Computed values

HSE06 ΔSCF on r2SCAN+rVV10 geometries run on α-cristobalite SiO2(101) slab with single (Q3) silanols at a coverage of 4.9 nm⁻², Cl atom (in Cl3H2HfO3Zr; bonded to Zr; accepting an H bond from O; one of 3 alike) of the adsorbed product of the step Hf-O-H* + ZrCl4 → Hf-O-ZrCl3* + HCl (earlier: HfCl4 binds at O-H and loses Cl as HCl, then H2O replaces the grafted group's Cl with OH, releasing HCl (three times)), adsorbate coverage of 0.61 per nm² (remark: not checked against measurements; the product may have lower forms) finished: core-level Cl 2p3/2 binding-energy shift (relative to Cl bonded to Zr in gaseous ZrCl4) = -1.42 eV